First-principles data

We ran HSE06 hybrid DFT on a vacancy–vacancy defect pair (VN–VB) in cubic BN (charge +1, spin 1/2, about Cs symmetry, nucleus: B with 4 N at 1.47 to 1.60 Å, 3.06 Å from the atom with the most spin, mean of 2 alike) (remark: in a test radical the isotropic part was over 25% off the all-electron value) and found that its principal ¹¹B hyperfine coupling constant of smallest magnitude is -2.30 MHz, its intermediate-magnitude principal value of A(¹¹B) is -4.21 MHz, its principal ¹¹B hyperfine coupling constant with the largest absolute value is -4.88 MHz and its core spin-polarisation contribution to the ¹¹B Fermi contact term is 0.38 MHz.